formula; case; functional; remark; IR intensity per cell summed over both in-plane directions [km/mol]
α-cristobalite SiO₂(101) slab bearing 4.9 single silanols (≡Si-OH) per square nanometer of surface; band of the O-H stretch of weakly hydrogen-bonded OH bonded to Si (one mode per cell) at the reacting site before the step O-Hf(C5H5)(NMe2)(OH)* + H2O → O-Hf(C5H5)(OH)2* + HNMe2 (earlier: HfCp(NMe2)3 binds at O-H and loses NMe2 as HNMe2, then H2O replaces the grafted group's NMe2 with OH, releasing HNMe2), lateral cell size 1.6 nm²; DFT (PBEsol); "not checked against measurements; rough, from few k-points"; 420